First-principles data

Task: estimate the r²SCAN+rVV10 result for monolayer antimonene on Ru(10-11) (remark: the sheet didn't stay whole).
Answer: unrelaxed work of separation 3.453 J/m², spacing 1.957 Å, work function of the contact 5.088 eV and change of vacuum level on adding the sheet -0.773 eV

Task: estimate the r²SCAN+rVV10 with HSE06 band edges result for monolayer arsenene on Cu(100) (remark: this method failed a lab check: a barrier's change between two contacts, against spectra).
Answer: electron barrier 0.707 eV and hole barrier 1.397 eV

Q: What does r²SCAN+rVV10 with HSE06 band edges give for the TiIr₃ (100)/Cu₂CdSiTe₄ (001) interface (remark: this method failed a lab check: a barrier's change between two metals on one substrate)?
A: The electron barrier is 0.90 eV and the hole barrier is 0.24 eV.

Q: What does r²SCAN+rVV10 give for the Au (111)/ScNi₂ (111) interface?
A: The work of separation is 3.37 J/m², the shortest distance across is 2.67 Å and the contact potential is 0.65 eV.